ScLaAs2Te2 [Pmn21] by HSE06 → calculated bandgap 0.57 eV
(110)-oriented Al5TaTi4 surface [P2/m], 7.7-Å-thick slab by r²SCAN+SOC → surface energy per unit area 2.20 J m⁻²
BeSiP2 [I-42d], Au substituting for Be, 1 in 16 by LDA → calculated widest DOS gap near the Fermi level EF 0.881 eV, calculated HOMO-LUMO energy gap ΔEHL 0.000 eV
Sc4PdIn3 [P4/mmm] by WC → N(E) within ~0.4 eV of EF 0.776 states/eV per atom
(110)-oriented ordered CoGe0.2Si0.8 surface [P4/m], 9.1-Å-thick slab by BEEF-vdW (remark: doubtful: it includes the strain energy of another functional's geometry) → surface energy per unit area 1.51 J m⁻²
Ba5Mg [P4/mmm], (110) surface, 6.1 Å film by r²SCAN → average nearest-neighbor distance 4.022 Å, slab thickness d between the centres of the outermost atoms 3.194 Å, separation of the closest pair of atoms 3.582 Å
Ag4La [Cmcm] by HSE06 → N(E) within ~0.4 eV of EF 0.455 states/eV per atom
(0001)-oriented Sn6AuPd8 surface [R-3], 10.9-Å-thick slab by HSE12s (remark: doubtful) → N(E) within ~0.2 eV of EF 0.334 states/eV per atom
infinite-layer CuSrO2, hydrogen replacing oxygen (HO), on 1 of 16 sublattice sites by HSE12s → N(E) within ~0.4 eV of EF 0.139 states/eV per atom
(11-20)-oriented ZnIr3 surface [P-6m2], 5.4-Å-thick slab by PBEsol → average nearest-neighbor distance 2.539 Å, slab thickness d between the centres of the outermost atoms 4.037 Å, separation of the closest pair of atoms 2.506 Å
(100)-oriented SrSeO4 surface [Cmcm], 11.2-Å-thick slab by HSE06 → average nearest-neighbor distance 1.783 Å, slab thickness d between the centres of the outermost atoms 10.03 Å, separation of the closest pair of atoms 1.619 Å
MgCu2O4 [Imma] by PBEsol+DMFT → largest long-lived d-shell local moment in the paramagnetic state 0.511 Bohr magnetons, max. d-shell μ_inst 1.005 Bohr magnetons